Calculated properties

| compound | space group | system | theory | remark | result |
|---|---|---|---|---|---|
| GaN | - | defect pair of a P-for-N substitution and a B-for-Ga substitution, charge 0, Cs symmetry, local vibrational mode: the 3rd highest of 7, mostly of atoms other than the defect's B, in a phonon gap | HSE06 at r2SCAN's lattice | its lab check passed, but had no case like this | harmonic frequency ω 465 1/cm |
| one adsorbed niobium atom at a step with a triangular microfacet (B type) on the (111) surface of copper | - | - | GGA-PBEsol | the adatom is metastable, as it's lower once it enters or rearranges the surface; functionals disagree on its spin | adatom energy at the step bottom relative to the terrace -1.178 eV |
| interstitial B in the subsurface of Si-terminated NiSi2(111) | - | 2.0 B atoms/nm², most stable site 2.58 to 5.16 Å deep | rev-vdW-DF2 | this method missed its lab check on pure metals | B absorption energy E_abs referenced to gas-phase BH3 − 3/2 H2 (negative values are exothermic) 1.99 eV; ΔE vs. B(ads) 1.16 eV |
| α-cristobalite SiO2(101) surface with 4.9 single silanol groups per nm² | - | C atom (in C10H25HfN2O; bonded to 3 H and N; C-N 1.45 Å) of the adsorbed product of the step O-Hf(NEtMe)3* + tBuOH → O-Hf(NEtMe)2(OtBu)* + HNEtMe (earlier: Hf(NEtMe)4 binds at O-H and loses NEtMe as HNEtMe), coverage 0.61 per nm² | r2SCAN ΔSCF on r2SCAN+rVV10 geometries | not checked against measurements; the product may have lower forms | core-level C 1s binding-energy shift relative to C bonded to 3 H and N in gaseous Hf(NEtMe)4, a mean over 4 such atoms 0.13 eV; initial-state part of the C 1s shift relative to C bonded to 3 H and N in gaseous Hf(NEtMe)4, a mean over 4 such atoms 0.59 eV; final-state relaxation contribution to the C 1s BE shift with respect to C bonded to 3 H and N in the gas-phase tetrakis(ethylmethylamido)hafnium molecule, averaged over 4 such atoms -0.46 eV |
| O-deficient orthorhombic Pca2_1 Hf0.5Zr0.5O2 with uncompensated vacancies on 1.56% of the O sites | - | (001) film at 0% biaxial strain, one quasi-random Hf16Zr16O63 cell, uniform polarization reversal with oxygen crossing the cation planes, through Pbcm | HSE06 on r2SCAN+rVV10 geometries | - | calculated band gap (at the transition state) 2.79 eV |
| CuI(110) surface | - | reaction Cu(PMe3)2* + I* → Cu vacancy + CuI(PMe3)2(g) at a top Cu atom (originally bonded to 3 I), 1.52 nm² cell | rev-vdW-DF2//r2SCAN+rVV10 | not checked against measurements; includes a rearrangement of the surface; the vacancy's form may be peculiar to r2SCAN+rVV10 | energy to desorb the etch product 2.28 eV |
| O_N at the Σ5 (310)[001] symmetrical tilt grain boundary in B1 TiN | - | substituting for N 2.1 Å from the boundary plane, one solute atom per 0.57 nm² | r2SCAN meta-GGA | not checked against measurements | E_seg vs. substitutional solute in bulk TiN (E_seg < 0: segregation favored) -0.63 eV |
| ZnMgO2 | Pmc2_1, orthorhombic | Bi-for-Zn substitution, an ordered alloy | G0W0 from r2SCAN + r2SCAN relaxation energies | spin-orbit coupling matters here, and is left out; an unsure finite-size correction; the host's gap may be too narrow; not converged with the cell's size; not checked against measurements | (+/2+) level relative to the valence band maximum 0.97 eV |
| unsupported 5-cation-layer HfO2 (211) slab cleaved from the antipolar Pbca phase | - | indexed on a 10.0 × 5.2 × 5.0 Å cell, at +1.5% biaxial strain, bare | LDA on r2SCAN+rVV10 geometries | not checked against measurements; it may have no barrier to the lower form; only metastable | surface energy per unit area (mean of both faces, relative to the equally strained crystal) 1.61 J/m2; total energy referenced to the zero-strain bulk monoclinic phase (space group P21/c) 528.6 meV per cation; absolute vacuum-level difference between the two surfaces 0.00 eV |
| amorphous indium gallium zinc oxide with an atomic ratio of In:Ga:Zn = 5:1:6 | - | In atom (bonded to 6 O; 3.94 Å from the defect) at an O vacancy holding one H (charge -1; as H on metal; the missing O was bonded to 4 Zn; nearest metals Zn at 1.8 Å, Zn at 1.9 Å, Zn at 2.1 Å, Zn at 2.1 Å and Ga at 3.5 Å) | r2SCAN meta-GGA | not checked against measurements; a learned potential made the glass; it may ionize in a larger cell; metals trap two of the electrons, and in HSE06 such forms are almost never as stable as charge +1; without the cell's charged background, about 0.2 eV higher per unit of positive charge; with the core hole its sign may differ | initial-state In 1s core-level binding energy shift relative to the In average in the defect-free film 0.17 eV; In 1s BE shift (initial state only, same atom, defective minus pristine) -0.27 eV |
| amorphous indium-gallium oxide (2:1 In:Ga) | - | O atom (bonded to 1 In and 2 Ga; to 2 In and 2 Ga without the defect; 2.90 Å from the defect) at an O vacancy (charge +2; the missing O was bonded to 2 In and 1 Ga; nearest metals In at 2.2 Å, In at 2.2 Å, Ga at 2.9 Å, In at 3.1 Å and Ga at 3.2 Å) | r2SCAN meta-GGA | not checked against measurements; a learned potential made the glass; without the cell's charged background, about 0.2 eV higher per unit of positive charge; with the core hole its sign may differ | initial-state O 1s core-level binding energy shift relative to the O average in the defect-free film 0.51 eV; O 1s BE shift (initial state only, same atom, defective minus pristine) 0.11 eV |
| (0001) surface of β-Si3N4 terminated by F (6.0 nm⁻²) and NH (6.0 nm⁻²) | - | etch step (*N)2SiF2 + HCl(g) → (*N)SiClF2 + *NH (HCl breaking the Si-N back bond; once the site has reacted with 1 HF; the site also has a dative bond to *NH2), 1.50 nm² cell | transition-state theory on HSE06-D3(BJ)//r2SCAN+rVV10 | r2SCAN+rVV10 missed its lab check on barriers | log10 of the reaction rate per free site in s⁻¹ from the gas phase at 1 Torr and 25 °C -31.1; log10 of the reaction rate per free site in s⁻¹ from the gas phase at 1 Torr and 250 °C -17.0; log10 of the reaction rate per free site in s⁻¹ from the gas phase at 1 Torr and 600 °C -9.4; log₁₀[k(25 °C)/s⁻¹] for reaction from the adsorbed complex -26.9; log₁₀[k(250 °C)/s⁻¹] for reaction from the adsorbed complex -10.6; log₁₀[k(600 °C)/s⁻¹] for reaction from the adsorbed complex -2.0 |
| LiNbO3 | R3c | cleavage on the (10-10) plane, LiNbO3-type structure, a corrugated cut whose sides interlock by 0.24 Å, with O outermost on one side and Li and O on the other | r2SCAN meta-GGA | - | decohesion stress at 0.15 Å opening without atomic relaxation 20.1 GPa; decohesion stress at 0.3 Å opening without atomic relaxation 30.9 GPa; decohesion stress at 0.45 Å opening without atomic relaxation 35.8 GPa; decohesion stress at 0.55 Å opening without atomic relaxation 36.4 GPa; decohesion stress at 0.6 Å opening without atomic relaxation 36.3 GPa; decohesion stress at 0.8 Å opening without atomic relaxation 33.6 GPa |
| amorphous Ga-Zn oxide (Ga:Zn = 1:1) | - | O atom (bonded to 2 Ga and 1 Zn; 2.94 Å from the defect) at interstitial H (charge -1; as H on metal; nearest metals Ga at 1.6 Å, Zn at 2.1 Å, Ga at 2.9 Å, Zn at 3.0 Å and Zn at 3.3 Å) | LAK on r2SCAN geometries | such values missed their lab check; a learned potential made the glass; usually not the lowest form at this charge | oxygen-17 quadrupolar coupling C_Q 5.27 MHz |
| CCHC* → CHC* + C* on C-precovered Rh(111) (4.0 C/nm²) | - | 1.01 nm² cell | rev-vdW-DF2 | the layer rearranges into a higher form than its reference, and a lower one may exist | dTS(C–C) of the breaking bond 2.19 angstrom; ν‡ (magnitude of the imaginary frequency, fixed slab) 285 1/cm; q_ads(TS), net Bader charge -0.61 e; ZPVE correction to the forward barrier height -0.10 eV |
| ZnMgSe2 | P-4m2, tetragonal | Nb-for-Mg substitution, an ordered alloy | r2SCAN+rVV10 with HSE06 band edges | less sure for a partly filled d or f shell; the host's gap may be too narrow | (+/2+) level relative to the valence band maximum 0.90 eV; (+/2+) level's depth below the conduction band minimum 2.04 eV; (0/+) level relative to the valence band maximum 2.54 eV; (0/+) level's depth below the conduction band minimum 0.40 eV |
| product complex of the gas-phase oxygen transfer IrCl(CO)2 + N2O → IrOCl(CO)2 + N2 | - | singlet | ωB97X-D3(BJ) | - | ΔS with respect to the free reactants at 298 K and 1 bar -94.9 J/(mol K); C–O bond length for the shorter additional bond between the two reactants 3.32 angstrom; MBO(C–O) for the shorter additional inter-reactant bond 0.16; r(C-O) for the longer additional inter-reactant bond 3.33 angstrom; C-O Mayer bond index for the longer of the additional bonds between the reactant fragments 0.17; net Hirshfeld charge on the first reactant moiety 0.28 e |
| SiH2I2* → SiHI2* + H* on F-precovered, Si-terminated NbSi2(10-12) (16.3 F/nm²) | - | 1.53 nm² cell | r2SCAN+rVV10//rev-vdW-DF2 | the same calculation in rev-vdW-DF2 missed its lab check on clean surfaces' barriers; the surface itself rearranges; it may split as it lands; the layer has a lower arrangement that the search missed; the layer rearranges into a higher form than its reference, and a lower one may exist; may include a further rebuilding of the surface; only an estimate, as no saddle converged | intrinsic activation energy of the surface step, from the adsorbed reactant 2.25 eV |
| Cl-terminated Si(100)-(2×1) (one Cl per dimer atom) | - | one impact of a neutral 25 eV Xe atom, incident along the normal, on a line that passes 1.91 Å from Si 1.2 Å below the top and 0.14 Å from Si 2.5 Å below the top, slab at 0 K, at the moment of the greatest force on the projectile | r2SCAN molecular dynamics | one trajectory, not a mean | force acting on the projectile 11.9 eV/Å; internuclear distance between the projectile and the closest Si atom 2.38 angstrom; depth of the incident particle beneath the highest host atom (negative when above) 0.22 angstrom; kinetic energy of the projectile 12.72 eV |
| Cu(CH3N(CH3)CH2C(CH3)O)(dmap) adsorbed on Al/Cu-terminated η2-CuAl(001) (axes b < c < a) | - | dmap: 1-dimethylamino-2-propoxide | r2SCAN+rVV10//rev-vdW-DF2 | the same calculation in rev-vdW-DF2 missed its lab check | E_f [Cu(s)/CH4(g)/H2O(g)/NH3(g)/H2(g) references] 7.32 eV |
| anatase (TiO2) | - | Mn-for-Ti substitution, charge 0, spin 3/2, about D2d symmetry, nucleus: O with 1 Mn at 1.89 Å and 2 Ti at 1.94 to 1.95 Å, 1.89 Å from the atom with the most spin, mean of 2 alike | r2SCAN on HSE06 geometries | - | quadrupolar coupling constant χ of oxygen-17 2.63 MHz; atomic spin population (Voronoi partitioning) 0.019 electrons |
| an adatom of Zr on free-standing monolayer 2H-MoTe2 | - | - | rev-vdW-DF2 | the same atoms are lower as another defect; such values missed their lab check | (-/0) level relative to the valence band maximum 1.07 eV; (-/0) level's depth below the conduction band minimum 0.04 eV; (0/-1) charge transition level relative to the vacuum level -4.01 eV |
| amorphous indium gallium zinc oxide with an atomic ratio of In:Ga:Zn = 10:1:1 | - | Zn atom (bonded to 4 O at 1.95 to 2.12 Å), defect-free, quenched sample 5 | r2SCAN meta-GGA | such values missed their lab check; a learned potential made the glass | zinc-67 quadrupolar coupling C_Q -23.9 MHz; quadrupole asymmetry parameter η 0.43 |
| C vacancy near the SiO2/4H-SiC(1-100) interface | - | 3.7 Å into the 4H-SiC from interface 1, at a site bonded to 4 Si | HSE06 hybrid DFT | one site in one model; this method missed its lab check; includes rebonding | optical transition level for charge -1 → -2 above EV of 4H-SiC 3.56 eV; reorganisation energy released in charge state -2 after vertical charge transition from -1 0.75 eV; optical transition level for charge -2 → -1 above EV of 4H-SiC 2.21 eV; reorganisation energy released in charge state -1 after vertical charge transition from -2 0.60 eV; mass-weighted structural difference between the equilibrium geometries in charge states -1 and -2 5.3 amu^½ Å |
| bare Si0.5Ge0.5(100), with buckled dimers (p(2×2)) | - | etch step COF2(g) → COF (on 1 Ge and 1 Si) + F (on 1 Si) (COF2 breaking its C-F bond), 1.22 nm² cell | r2SCAN+rVV10 | one random arrangement of the alloy | change in zero-point energy from the separated reactants to the product 0.01 eV |
| a-GeO2 | - | one NH3 molecule, at one cell's bottleneck, centred 2.81 Å from the nearest atom of the undisturbed glass, closest contact H to O 2.24 Å, at the transition state | r2SCAN+rVV10 | a learned potential made the glass; one of the path's saddles is unconfirmed, so the barrier may be too low; a lower path may be missing | 7th highest harmonic vibrational wavenumber of the guest in the rigid glass 260 1/cm; 8th highest harmonic vibrational wavenumber of the guest in the rigid glass 220 1/cm; 9th highest harmonic vibrational wavenumber of the guest in the rigid glass 170 1/cm; 10th highest harmonic vibrational wavenumber of the guest in the rigid glass 120 1/cm |
| β-Ga2O3 | C2/m, monoclinic | defect pair of a Mg-for-Ga substitution and a Hf-for-Ga substitution, charge +1, spin 1/2, on the Ga site with 6 O at a mean 2.00 Å and the Ga site with 6 O at a mean 2.00 Å, about C1 symmetry, nucleus: O with 2 Ga at 1.81 to 1.82 Å and 1 Mg at 1.98 Å, 2.89 Å from the atom with the most spin | HSE06 hybrid DFT | - | isotropic hyperfine parameter a for ¹⁷O -4.66 MHz; axial component of the ¹⁷O hyperfine tensor, (A∥ − A_iso)/2 -4.85 MHz; quadrupolar coupling constant χ of oxygen-17 5.66 MHz; η 0.53; atomic spin population (Voronoi partitioning) 0.026 electrons; site-projected net spin of s character (PAW sphere) 0.001 electrons |
| shorted metal-ferroelectric-metal structure of Pca2_1 Hf0.5Zr0.5O2(001) with W(110) as top and bottom electrodes | - | 8 cation planes thick, ordered alloy, bcc W strained to fit the film, abrupt single-domain model, polarization counted from cubic fluorite, with Al in place of all the outermost cations and 1/2 O removed for each outermost cation at its top interface, polarized toward the top interface | r2SCAN+rVV10 | the same calculation in HSE06 missed its lab check | EC − EF at the interface that the polarisation points towards 1.62 eV |
| Al3GaP4 | P-43m, cubic | I-for-P substitution, an ordered alloy | DD-RSH-CAM | this charge state isn't settled | shortest I–Al separation, defect charge +2 2.75 angstrom; displacement of I from the lattice site in charge state +2 0.01 angstrom; shortest I–Al separation, defect charge +1 2.73 angstrom; displacement of I from the lattice site in charge state +1 0.02 angstrom; shortest I–Al separation, defect charge 0 2.71 angstrom; displacement of I from the lattice site in charge state 0 0.11 angstrom |
| ZrHfO4 | Pc, monoclinic | defect pair of a Sc-for-Hf substitution and a C-for-O substitution, polar orthorhombic phase, Hf and Zr in alternate (001) planes, charge 0, spin 1/2, on the O site with 2 Hf and 1 Zr at a mean 2.11 Å, about C1 symmetry, nucleus: Hf with 6 O at 2.09 to 2.39 Å and 1 C at 2.23 Å, 2.23 Å from the atom with the most spin | HSE06 hybrid DFT | this charge is never the stable one; the isotropic part lacks core polarization | isotropic hyperfine coupling constant of ¹⁷⁷Hf 211 MHz; ¹⁷⁷Hf anisotropic hyperfine parameter b (A∥ = a + 2b) 16.6 MHz |
| clean AlN(10-10) surface | - | ordered monolayer of the thiol C12H23F3S (R-SH → RS* + H*, R = 12,12,12-trifluorododecyl, H* on a surface anion), 2.59 molecules per nm², 2 per cell | rev-vdW-DF2 | not checked against measurements | monolayer formation energy per molecule from the uncoated substrate and the vapor (negative values favorable) -3.95 eV; grafting energy per unit area from the vapour onto the ungrafted surface (negative = favourable) -10.2 eV/nm² |
| amorphous indium gallium zinc oxide with an atomic ratio of In:Ga:Zn = 1:3:2 | - | In atom (with a share of the trapped electrons; neighbours O at 2.08, 2.16, 2.24 and 2.35 Å; nearest metal Ga at 2.70 Å; 2.13 Å from the defect) at an O vacancy with one H 3.8 Å away (charge -1; as H on metal; the missing O was bonded to 3 Ga; the metals nearest to the vacant site are Ga at 1.4 Å, In at 2.1 Å, Zn at 2.4 Å, Ga at 3.3 Å and Ga at 3.4 Å) | r2SCAN meta-GGA | not checked against measurements; a learned potential made the glass; metals trap two of the electrons, and in HSE06 such forms are almost never as stable as charge +1; without the cell's charged background, about 0.2 eV higher per unit of positive charge; with the core hole its sign may differ | initial-state In 1s core-level binding energy shift relative to the In average in the defect-free film 0.20 eV; In 1s BE shift (initial state only, same atom, defective minus pristine) 0.02 eV |